{"compound": "Fe4ScSi2", "space_group": "P42/mnm, No. 136", "system": "(001)-oriented surface, 3.7 Å thick", "method": "PBEsol", "work function [eV]": 4.7}
{"compound": "In2AgMg9", "space_group": "P4/mmm, No. 123", "system": "In-site Hg (HgIn), substituted fraction x = 1/8", "method": "r2SCAN", "lattice constant a [Å]": 4.386, "lattice constant c [Å]": 13.29, "mean distance from the doped site to its 12 nearest neighbours [Å]": 3.112, "change in volume per atom [%]": -0.586}
{"compound": "Ge2STe", "space_group": "P21/m, No. 11", "system": "(010)-oriented surface, 10.0 Å thick", "method": "HSE06", "calculated band gap [eV]": 1.3}
{"compound": "MoSc2O6", "space_group": "P42/mnm, No. 136", "system": "neutral Mo vacancy (VMo), 36-atom supercell", "method": "r2SCAN", "mean outward shift of the defect site's first shell of neighbours [Å]": -0.180, "largest shift of a host atom [Å]": 2.132}
{"compound": "AlGa3N2As2", "space_group": "Cm, No. 8", "system": "(010)-oriented surface, 3.5 Å thick", "method": "PBEsol", "ionization potential [eV]": 5.4}
{"compound": "Tl2BeSiTe4", "space_group": "I-42m, No. 121", "system": "(100)-oriented surface, 12.5 Å thick", "method": "MS0", "ionization potential [eV]": 5.5}
{"compound": "BaSr2Fe3O9", "space_group": "P-3m1", "method": "r2SCAN", "volume [Å³ per atom]": 12}
{"compound": "Sn2ZnBeAs4", "space_group": "I-4, No. 82", "system": "Sn-site Pb (PbSn) (site 1 of 2), substituted fraction x = 1/10", "method": "r2SCAN", "lattice constant a [Å]": 5.740, "lattice constant c [Å]": 11.57, "mean distance from the doped site to its 4 nearest neighbours [Å]": 2.712, "change in volume per atom [%]": 0.506}
{"compound": "Hg2Cd3S4Se", "space_group": "I-4m2, No. 119", "system": "(100)-oriented surface, 6.3 Å thick", "method": "PBEsol", "ionization potential [eV]": 5.4}
{"compound": "Ti2GeO6", "space_group": "P42/mnm, No. 136", "method": "HSE06", "volume [Å³ per atom]": 10}
{"compound": "PdSeICl", "space_group": "P-1, No. 2", "method": "r2SCAN+rVV10", "hole mass (harmonic mean over directions) [m_e]": 0.876}
{"compound": "Cu2TiZrSi4", "space_group": "P4mm, No. 99", "system": "neutral Si-on-Cu antisite defect (SiCu), 32-atom supercell", "method": "HSE06", "density of states within about 0.4 eV of the Fermi level [states/eV per atom]": 0.198}
{"compound": "GaNiSi2O6", "space_group": "R3, No. 146", "method": "PBEsol", "volume [Å³ per atom]": 9}
{"compound": "Al2OsB2", "space_group": "P4/mbm, No. 127", "method": "r2SCAN", "density [g/cm³]": 8.496, "mean distance to the nearest neighbour [Å]": 2.080, "lattice constant a [Å]": 5.732, "lattice constant c [Å]": 3.162, "mean distance from Os to its 4 nearest neighbours [Å]": 2.339}
{"compound": "VTiGe", "space_group": "I4/mmm, No. 139", "system": "(001)-oriented surface, 6.9 Å thick", "method": "r2SCAN+D3(BJ)", "work function [eV]": 3.5}
{"compound": "RuBaTeO6", "space_group": "P312, No. 149", "method": "mBEEF", "largest spin moment on one atom [μB]": 1.512}
{"compound": "CaSr3S4", "space_group": "P4/mmm, No. 123", "method": "r2SCAN+D3(BJ)-ATM", "hole mass (harmonic mean over directions) [m_e]": 0.555}
{"compound": "SnZr2HfO8", "space_group": "P-42m, No. 111", "method": "AM05", "remark": "doubtful", "hole mass (harmonic mean over directions) [m_e]": 1.835}
{"compound": "Zr2FeAgF11", "space_group": "C2/m, No. 12", "system": "Zr-site Ta (TaZr), substituted fraction x = 1/4", "method": "r2SCAN", "net spin moment of the cell [μB]": 9, "largest spin moment on one atom [μB]": 3.561}
{"compound": "Sr4CaO5", "space_group": "I4/m", "system": "Na substituting for Ca, 1 in 4", "method": "PBEsol", "substitution energy [eV]": 4.3}
{"compound": "RhRb2F6", "space_group": "P-3m1, No. 164", "system": "Rb-site Sr (SrRb), substituted fraction x = 1/6", "method": "HSE06", "calculated widest gap near the Fermi level [eV]": 2.833, "calculated gap between filled and empty levels [eV]": 0.000, "net spin moment of the cell [μB]": 2, "largest spin moment on one atom [μB]": 0.520}
{"compound": "In8PAs6Sb", "space_group": "Fmm2, No. 42", "system": "In-site Ge (GeIn) (next to 2 As, 1 P and 1 Sb), substituted fraction x = 1/16", "method": "r2SCAN", "lattice constant a [Å]": 8.726, "lattice constant b [Å]": 17.29, "lattice constant c [Å]": 12.21, "mean distance from the doped site to its 4 nearest neighbours [Å]": 2.538, "change in volume per atom [%]": -0.332}
{"compound": "AlGa4Ag3Ca2", "space_group": "P-4m2, No. 115", "system": "neutral O at an interstitial site (O_i), 30-atom supercell", "method": "r2SCAN+rVV10", "density of states within about 0.4 eV of the Fermi level [states/eV per atom]": 0.392}
{"compound": "Pd12TiLa3", "space_group": "P4/mmm, No. 123", "system": "La-site Sr (SrLa) (site 1 of 2), substituted fraction x = 1/6", "method": "r2SCAN", "lattice constant a [Å]": 4.130, "lattice constant c [Å]": 16.48, "mean distance from the doped site to its 12 nearest neighbours [Å]": 2.973, "change in volume per atom [%]": -0.034}